| formula | space group | method | result | observed |
|---|---|---|---|---|
| SrHfSi3O9 | No. 188 | r2SCAN | NLO coefficient d_powder 0.20 pm/V; maximum SHG coefficient d for parallel pump and harmonic polarizations 0.30 pm/V; Miller δ 0.036 pm/V | - |
| 3R-MoSe2 | No. 160 | r2SCAN | NLO coefficient d_powder 9.87 pm/V; maximum SHG coefficient d for parallel pump and harmonic polarizations 19.2 pm/V; Miller δ 0.006 pm/V | - |
| Sr2LaNbN4 | No. 31 | r2SCAN | NLO coefficient d_powder 8.87 pm/V; maximum SHG coefficient d for parallel pump and harmonic polarizations 19.1 pm/V; Miller δ 0.095 pm/V | - |
| brownmillerite Sr2In2O5 | - | r2SCAN | NLO coefficient d_powder 1.51 pm/V; maximum SHG coefficient d for parallel pump and harmonic polarizations 2.52 pm/V; Miller δ 0.065 pm/V | - |
| In7AlP8 | No. 216 | r2SCAN | NLO coefficient d_powder 46.4 pm/V; maximum SHG coefficient d for parallel pump and harmonic polarizations 63.3 pm/V; refractive index 3.034; Miller δ 0.084 pm/V | - |
| Li2SiO3 | No. 36 | r2SCAN | NLO coefficient d_powder 0.29 pm/V; maximum SHG coefficient d for parallel pump and harmonic polarizations 0.67 pm/V; Miller δ 0.077 pm/V | - |
| Hf3O3N2 | No. 8 | r2SCAN | NLO coefficient d_powder 4.00 pm/V; maximum SHG coefficient d for parallel pump and harmonic polarizations 6.10 pm/V; Miller δ 0.061 pm/V | - |
| Na4Al3Si3O12Cl | No. 218 | r2SCAN | NLO coefficient d_powder 0.25 pm/V; maximum SHG coefficient d for parallel pump and harmonic polarizations 0.35 pm/V; refractive index 1.485; Miller δ 0.144 pm/V | refractive index = 1.48 (sodalite, at 589 nm, mean index) |
| Rb5Li6B11O22 | C2 | r2SCAN | NLO coefficient d_powder 0.13 pm/V; maximum SHG coefficient d for parallel pump and harmonic polarizations 0.18 pm/V; Miller δ 0.050 pm/V | - |
| Zn4V2O9 | No. 4 | r2SCAN | NLO coefficient d_powder 1.07 pm/V; maximum SHG coefficient d for parallel pump and harmonic polarizations 1.54 pm/V; Miller δ 0.031 pm/V | - |
| CuCdAlTe3 | No. 8 | r2SCAN | NLO coefficient d_powder 49.2 pm/V; maximum SHG coefficient d for parallel pump and harmonic polarizations 78.7 pm/V; Miller δ 0.121 pm/V | - |
| CaZnOSe | No. 186 | r2SCAN | NLO coefficient d_powder 3.93 pm/V; maximum SHG coefficient d for parallel pump and harmonic polarizations 6.44 pm/V; Miller δ 0.067 pm/V | - |
| Mg2InVN4 | No. 31 | r2SCAN | NLO coefficient d_powder 8.68 pm/V; maximum SHG coefficient d for parallel pump and harmonic polarizations 13.0 pm/V; Miller δ 0.078 pm/V | - |
| Bi2TeS2 | No. 160 | r2SCAN | NLO coefficient d_powder 258 pm/V; maximum SHG coefficient d for parallel pump and harmonic polarizations 383 pm/V; Miller δ 0.094 pm/V | - |
| K2ZnP4O12 | Cc | r2SCAN | NLO coefficient d_powder 0.13 pm/V; maximum SHG coefficient d for parallel pump and harmonic polarizations 0.26 pm/V; Miller δ 0.044 pm/V | - |
| CaSnO2S | No. 99 | r2SCAN | NLO coefficient d_powder 9.74 pm/V; maximum SHG coefficient d for parallel pump and harmonic polarizations 14.3 pm/V; Miller δ 0.238 pm/V | - |